Calculated properties

With ωB97X-D3(BJ), we obtain for a gas-phase ligand-exchange intermediate (reactants GaF3 + SnCl4, products GaClF2 + SnCl3F) (singlet, with both the old and the new bonds) an interatomic distance R(Ga-F) for the bond cleaved during the reaction of 1.85 Å, a MBO of the Ga–F bond that breaks in the reaction of 0.63, an interatomic distance R(Sn-Cl) for the bond cleaved during the reaction of 2.46 Å, a MBO of the Sn–Cl bond that breaks in the reaction of 0.66, a gallium–chlorine distance for the bond that the reaction forms of 2.30 Å and a Mayer bond order of the Ga–Cl bond formed in the reaction of 0.58.

Calculations on the transition state for gas-phase ligand exchange between GaHF2 and SiH4 to give GaH2F and SiH3F (singlet path) with ωB97X-D3(BJ) yield a Ga···F separation in the bond undergoing cleavage of 1.93 Å, a Mayer bond order of the breaking Ga–F bond of 0.48, a Si···H separation in the bond undergoing cleavage of 1.72 Å, a Mayer bond order of the breaking Si–H bond of 0.48, a distance between the Ga and H atoms of the bond being made of 1.69 Å and a BO_Mayer(Ga–H) of the forming bond of 0.47.